Simulation summary

MoHgInF6 (space group P312) by HISS -> largest on-site spin moment 0.633 Bohr magnetons
δ-HfN, sheared by +3.6% between the [110] and [001] axes by HSE06 hybrid DFT -> density of states N(E) averaged over approximately E_F ± 0.2 eV 0.256 states/eV per atom, average v_F 12.48 10⁵ m/s, energy difference ΔE with respect to the unstrained lattice 5.459 meV per atom, shear component of the stress tensor 4.540 GPa
Al4N3P (space group Pmm2) by PET-MAD-S 1.6 (machine-learned potential) -> lowest zone-center optical phonon frequency (negative if imaginary) 192.6 cm^-1
ordered Li3As0.5Sb0.5 (space group P-6m2) by TASK -> direction-averaged hole mass m_h (harmonic mean) 0.479 m0